| Formula | Symmetry | Case | Functional | Longest Hf–X distance (X = first-shell neighbor) [Å] | Mean transverse normal strain [%] |
|---|---|---|---|---|---|
| HfZrO4 | Pmn21, No. 31 | [100] axis strained uniaxially by -3% | r2SCAN | 2.513 | 0.778 |